First-principles data

Sr2Au (I4/mmm) / r²SCAN+SOC / V/N: 36 Å³/atom